DFT results

Crystal & Symmetry & Method & Result \\
\hline
YCd₂Ga & Pmma & r2SCAN & volume 22.7 Å³ per atom \\
RbTiO2 & R-3m & r2SCAN & bulk modulus 111 GPa \\